DFT results

Q: What does DFT (r2SCAN) give for Ag2BAsS4 in Pmn21?
A: The formation energy is -0.19 eV per atom.

Q: What does r²SCAN+rVV10 give for BaSr3Pd in Pc?
A: The quadrupole coupling size (Pd) is 41.2 MHz and the highest NQR line (Pd) is 12.1 MHz.

Task: estimate the DFT (r2SCAN) result for TlY(SO4)2 in C2/m.
Answer: volume 17.0 Å³ per atom

Q: What does DFT (r2SCAN) give for Hf3NbRh2 in P4/mmm?
A: The states at Fermi level with spin-orbit coupling is 0.63 per eV per atom and the cohesive energy with spin-orbit coupling is 6.44 eV/atom.

Task: estimate the DFT (r2SCAN) result for La8Ni2Ir in C2/m.
Answer: magnetic moment 0.08 μB per atom

Task: estimate the DFT (r2SCAN) result for LiSrInO3 in P21/m.
Answer: electron effective mass 0.38 electron masses

Q: What does DFT (r2SCAN) give for LaTiSe3 in Pnma?
A: The electron mass (along b) is 1.7 m_e, the electron mass (along a) is 3.2 m_e and the electron mass (along c) is 5.4 m_e.

Q: What does DFT (r2SCAN) give for Sc5InGe2 in I4/mcm?
A: The colour CIELAB (L*) is 70, the colour CIELAB (a*) is 7, the colour CIELAB (b*) is -2 and the colour CIELAB (C*) is 7.

Task: estimate the r²SCAN+rVV10 result for Ba2SrTe3 in Immm.
Answer: energy above hull 11 meV/atom, cohesive energy 4.40 eV/atom, density 5.01 g/cm³ and formation energy with spin-orbit coupling -2.071 eV/atom

Q: What does DFT (r2SCAN) give for Ca2YNbO6 in Pc?
A: The electrons per atom (filled shells, Y 4d) is 1.2, the band centre from the valence band top (filled shells, Y 4d) is -2.17 eV, the electrons per atom (filled shells, Nb 4d) is 2.5, the band centre from the valence band top (filled shells, Nb 4d) is -3.20 eV, the electrons per atom (filled shells, O 2p) is 5.1 and the band centre from the valence band top (filled shells, O 2p) is -1.56 eV.

Task: estimate the r²SCAN with spin–orbit coupling result for aluminum(III) oxide (Al2O3) in C2/m.
Answer: valence spin splitting 0.00 meV, valence spin splitting coefficient α 0.00 eV Å, conduction spin splitting 0.00 meV and conduction spin splitting coefficient α 0.00 eV Å

Task: estimate the DFT (r2SCAN) result for ScPdSn2 in I4/mmm.
Answer: states at the Fermi level 0.51 per eV per atom

In the lab, SnO (P4/nmm) shows a Debye temperature of 245 K.
Q: What does r²SCAN+rVV10 give for tin(II) oxide (SnO) in Pmn21?
A: The bulk over shear modulus is 1.38, the longitudinal sound speed is 2.65 km/s, the transverse sound speed is 1.61 km/s, the mean sound speed is 1.78 km/s, the Debye temperature is 199 K and the minimum lattice thermal conductivity is 0.46 W/(m K).

Task: estimate the DFT (r2SCAN) result for V2MoCr in F-43m.
Answer: states at the Fermi level 0.89 per eV per atom

Task: estimate the r²SCAN+rVV10 result for NiGa2Te4 in P1.
Answer: states at the Fermi level per eV per atom of its element (Ni 3d) 0.30, states at the Fermi level per eV per atom of its element (Ga 4s) 0.004, states at the Fermi level per eV per atom of its element (Ga 4p) 0.020, states at the Fermi level per eV per atom of its element (Te 5s) 0.003 and states at the Fermi level per eV per atom of its element (Te 5p) 0.075

Q: What does r²SCAN+U+rVV10 give for Cs3W2Cl9 in P63/mmc?
A: The field gradient Vzz (W) is -1.04 ×10²¹ V/m² and the field gradient's asymmetry (W) is 0.05.

Q: What does DFT (r2SCAN) give for BaSiN2 in Pnma?
A: The energy above hull is 91 meV/atom, the cohesive energy is 5.35 eV/atom and the density is 5.45 g/cm³.

Task: estimate the DFT (r2SCAN) result for ZrRh4Zn2Si in P4/mmm.
Answer: wavelength (dip in reflectance) 660 nm and reflectance (dip in reflectance) 48 %

Task: estimate the hybrid DFT (HSE06) result for C8H18MnN16O6 in P-1.
Answer: computed band gap 3.24 eV

Task: estimate the DFT (r2SCAN) result for MgIr2Al in P4/mmm.
Answer: states at the Fermi level per eV per atom of its element (Ir 5d) 0.28 and states at the Fermi level per eV per atom of its element (Al 3p) 0.17

Q: What does DFT (r2SCAN) give for Sr2Pt4AgSn3 in P-4m2?
A: The mean Bader charge (Sr) is 1.46 e, the mean Bader charge (Pt) is -1.13 e, the mean Bader charge (Ag) is -0.05 e and the mean Bader charge (Sn) is 0.55 e.

Q: What does hybrid DFT (HSE06) give for Tl2PaWO6 in Fm-3m?
A: The sizes of the largest moments within atomic spheres (W) is 0.38 μB and the sizes of the largest moments within atomic spheres (Pa) is 0.16 μB.

Task: estimate the DFT (r2SCAN) result for B2 LaCd.
Answer: states at the Fermi level 0.99 per eV per atom

Q: What does r²SCAN with spin–orbit coupling give for RaGa2SiS6 in P1?
A: The valence spin splitting is 9 meV and the conduction spin splitting is 0.00 meV.

Task: estimate the DFT (r2SCAN) result for TaCu2Zn in P4mm.
Answer: states at Fermi level with spin-orbit coupling 0.49 per eV per atom and cohesive energy with spin-orbit coupling 4.18 eV/atom

Task: estimate the DFT (r2SCAN) result for LiTlTcF6 in P-31c.
Answer: hole mass (in the ab plane) 26 m_e

Task: estimate the r²SCAN+rVV10 result for Rb3GaSe3 in C2/m.
Answer: hole mass (at 20° from the normal to the bc plane) 2.7 m_e, hole mass (along b) 2.9 m_e and hole mass (at 20° from c) 8.4 m_e

Q: What does r²SCAN+rVV10 give for Pb3GeBr6Cl2 in C2/m?
A: The electrons per atom (filled shells, Br 4p) is 5.3, the band centre from the valence band top (filled shells, Br 4p) is -2.06 eV, the electrons per atom (filled shells, Cl 3p) is 5.5 and the band centre from the valence band top (filled shells, Cl 3p) is -2.52 eV.

Q: What does r²SCAN with spin–orbit coupling give for Li3TeS3Br in R3m?
A: The valence spin splitting is 27 meV and the conduction spin splitting is 12 meV.

Task: estimate the r²SCAN shifted to the HSE06 gap with spin–orbit coupling result for PbLa2F8 in C2/m.
Answer: refractive index at 589 nm (at 36° from a) 1.70, refractive index at 589 nm (along b) 1.73 and refractive index at 589 nm (at 13° from c) 1.73

Q: What does r²SCAN+rVV10 shifted to the HSE06 gap give for C4H14N12O2 in P21/c?
A: The refractive index at long wavelengths is 1.77, the electronic permittivity is 3.13, the refractive index at 589 nm is 1.82, the birefringence at long wavelengths is 0.264, the birefringence at 589 nm is 0.336 and the Abbe number is 18.

Q: What does DFT (r2SCAN) give for Pt5AgP2 in Immm?
A: The unscreened plasma energy of free electrons is 3.66 eV, the least unscreened plasma energy over polarisations is 3.45 eV, the lowest plasmon is 17.33 eV, the sunlight absorbed by an opaque piece is 45 %, the daylight through a 10 nm film is 23 % and the width of hyperbolic range is 0.00 eV.